DFT results

## AgIn2Ga3S4Se4 (P2)
BLYP results
AgIn₅S₄Se₄–AgGa₅S₄Se₄ mixing energy (P-42m endmembers as reference): 9.101 meV per atom